Calculated properties

When the reaction GeH3SiH3(g) → GeH3* + SiH3* (dissociative adsorption; the two halves go to opposite ends of two neighbouring dimers) at whichever two nearby dimer atoms give the lowest path (bare Si and bare Si) on clean Si(001)-2×1 (2.36 nm² cell) is calculated with transition-state theory on RPBE//r2SCAN+rVV10 (remark: r2SCAN+rVV10 missed its lab check on barriers; other bonds change too), the log₁₀ of the rate of crossing the barrier from the gas, per free site, in s⁻¹, at p = 1 Torr and T = 400 °C is -1.0, the log₁₀ of the rate of crossing the barrier from the gas, per free site, in s⁻¹, at p = 1 Torr and T = 600 °C is -0.4, the log₁₀ of the rate of crossing the barrier from the gas, per free site, in s⁻¹, at p = 1 Torr and T = 800 °C is 0.1 and the log₁₀ of the rate of crossing the barrier from the gas, per free site, in s⁻¹, at p = 1 Torr and T = 1000 °C is 0.4.